Simulation summary

Task: estimate the HSE06 result for Al3VO6 (space group R3).
Answer: volume per atom 9 Å³/atom